TaGeTe4 in Cmc21, sheet, 2 layers by HSE06+D3(BJ) → vacuum work function 4.62 eV
(010) Pd3Ag4 surface in No. 71, 9.9 Å thick layer by HSE → vacuum work function 4.57 eV
Nb3Mo2Ru, (010)-cut slab, film thickness ~14 Å, {110}-oriented with respect to the parent cubic axes, Pt in place of the outermost Ru by rev-vdW-DF2 → vacuum work function 4.69 eV
(110) Rh3Ni surface in No. 47, 10.8 Å thick layer by HSE → vacuum work function 5.03 eV
Mg3Ir2Ag, (110) film, about 11 Å thick (on the ordered crystal's own axes), with Au for the outermost Ag by HISS (remark: doubtful: the k-mesh, or the interpolation on it, may be too coarse) → vacuum work function 4.37 eV
(010) Hf3NbCN2 surface in No. 44, 9.0 Å thick layer by r²SCAN → vacuum work function 3.09 eV
(100) SrPdAuAs2 surface in No. 129, 6.7 Å thick layer by r2SCAN+rVV10 → vacuum work function 4.35 eV
Co5Ga4Al in P4/mmm, (101) surface, 11.1 Å film by GGA-PBEsol → vacuum work function 4.21 eV
SrNi4P2, (001)-cut slab, ~9 Å thick, indexed on the ordered crystal's axes, outermost Sr replaced by Ca by HSE → vacuum work function 4.05 eV
Sn2Si3C2Ge3 in I-4m2, (100) surface, 3.7 Å film by r²SCAN (remark: doubtful: the cells may differ in a second way, such as a distortion that only some of them made, so their differences needn't come from the stated change) → vacuum work function 4.52 eV
(001) CaAuGa surface in No. 12, 10.7 Å thick layer by HSE → vacuum work function 2.96 eV
(10-10) La6AlTe2 surface in No. 189, 7.5 Å thick layer by r2SCAN+D3(BJ)-ATM → vacuum work function 2.91 eV
(110) NbV5W4 surface in No. 123, 4.3 Å thick layer by GGA-PBEsol → vacuum work function 4.72 eV
(001) FeZn2 surface in No. 141, 10.9 Å thick layer by GGA-PBEsol → vacuum work function 4.57 eV
BaAu3Bi3 in P63/m, (0001) surface, 12.0 Å film by HSE → vacuum work function 3.69 eV
TiTaSi, (100)-cut slab, ~11 Å thick, indexed on the ordered crystal's axes, outermost Ti replaced by Hf by GGA-PBEsol → vacuum work function 4.13 eV
(100) HfTi2N surface in No. 65, 9.1 Å thick layer by HSE → vacuum work function 4.39 eV
(110) MgScNiCu surface in No. 216, 8.8 Å thick layer by TASK → vacuum work function 3.26 eV
Ti3SiC, (001)-cut slab, ~12 Å thick, indexed on the ordered crystal's axes, outermost Ti replaced by Nb by HSE → vacuum work function 4.05 eV
(10-10) In2Sn7 surface in No. 162, 9.8 Å thick layer by HSE12s+SOC → vacuum work function 3.98 eV
(100) TiTa2W2Mo4 surface in No. 12, 19.2 Å thick layer by BEEF-vdW → vacuum work function 4.47 eV
Nb2Au in P4/nmm, (100) surface, 10.1 Å film by LDA → vacuum work function 3.63 eV
ScNiAl2, (001)-cut slab, around 13 Å in thickness by GGA-PBEsol → vacuum work function 4.04 eV
(001) titanium aluminide surface in No. 141, 13.1 Å thick layer by MS-B86bl → vacuum work function 4.00 eV